First-principles data

tricalcium dibismuthide (Ca₃Bi₂) in P-3m1, #164 | PET-OMAD-S (machine-learned potential) | mean atomic volume: 33.8 Å^3/atom